{"compound": "Pb3HfSiSe7", "space_group": "P63", "method": "DFT-r2SCAN", "volume [Å³ per atom]": 27.8}
{"compound": "cubic PtRb2", "space_group": "Fm-3m", "method": "DFT-r2SCAN", "net magnetic moment μ [Bohr magnetons per atom]": 0.00}
{"compound": "monoclinic F2NaNbO2", "space_group": "Pc", "method": "G₀W₀@r2SCAN", "minimum direct band gap Eg (G0W0 on r2SCAN) [eV]": 5.51, "lowest direct bandgap relative to the fundamental bandgap (one-shot GW from r2SCAN) [eV]": 0.03}
{"compound": "monoclinic Cl6Hg2Sn", "space_group": "C2/m", "method": "r2SCAN+rVV10", "net magnetic moment μ [Bohr magnetons per atom]": 0.00}